First-principles data

Compound, Symmetry, Case, Method, Remark, Result
am-In₂O₃, -, "O atom (bonded to 4 In; 3.10 Å from the defect) at interstitial H (charge +1; as a hydroxyl; nearest metals In at 2.4 Å, In at 2.7 Å, In at 2.7 Å, In at 2.8 Å and In at 2.8 Å)", r²SCAN, "not checked against measurements; a learned potential made the glass; without the cell's charged background, about 0.2 eV higher per unit of positive charge; with the core hole its sign may differ", "ΔE_B(O 1s, initial state) with respect to the pristine-film O average 0.16 eV; defect-induced initial-state shift in the O 1s binding energy of the same atom 0.17 eV"
MoP, P-6m2, "Ir migration by the vacancy mechanism, on Mo's site, paired with a vacancy of Mo", PBEsol on r2SCAN geometries, not checked against measurements; a structure wasn't relaxed in its final electronic state; a saddle isn't fully relaxed; an upper bound; activation energies built on it missed their lab check, barrier to migration parallel to the (001) plane 4.07 eV; upper limit on the migration energy for diffusion in all three dimensions 5.76 eV; energy of the highest solute–vacancy exchange transition state above the lowest-energy solute–vacancy pair 1.68 eV